Computed values

Compound  System  Functional  Remark  Mean length of the stretching bonds [Å]
(101) surface of α-cristobalite SiO₂ with 4.9 Q³ silanols/nm²  band of the O-H stretch of hydrogen-bonded OH bonded to Si (one mode per cell) at the reacting site after the step O-Hf(C5H5)(OH)2* + H2O → O-Hf(OH)3* + CpH (earlier: HfCp(NMe2)3 binds at O-H and loses NMe2 as HNMe2, then H2O replaces the grafted group's NMe2 with OH, releasing HNMe2 (twice)), slab model with a cell area of 1.6 nm²  rev-vdW-DF2  the product may have lower forms  1.007